Task: estimate the r2SCAN0 result for ordered Mg0.5Cd0.5Sn0.5Ge0.5O3 (R3) (remark: doubtful: it includes the strain energy of another functional's geometry).
Answer: mixing energy relative to MgCdSn2O6 and MgCdGe2O6 in the R3 structure 14.33 meV per atom